La2Hg6SiGe in Amm2; r2SCAN; D(E) averaged from about 0.2 eV below to about 0.2 eV above EF: 0.300 states/eV per atom
SrNiAl2 in Cmcm; SCAN+rVV10; D(E) averaged from about 0.2 eV below to about 0.2 eV above EF: 0.479 states/eV per atom